Calculated properties

PBEsol ΔSCF on r2SCAN geometries gives the complex formed by B on the C site and P on the C site in 4H-silicon carbide (4H polytype, charge 0, on the C site with 4 Si at 1.89 Å and the C site with 4 Si at 1.88 to 1.90 Å, atom: Si with 2 C at 1.86 to 1.87 Å, 1 B at 1.89 Å and 1 P at 2.15 Å, 1.9 Å from the defect) (remark: such values missed their lab check; the frozen core may make Si's shifts 10 to 20% too large) a Si 2p core-level shift relative to the same site in the perfect crystal of -0.73 eV and a ΔE_B(Si 2p) relative to the perfect-crystal Si site average of -0.75 eV.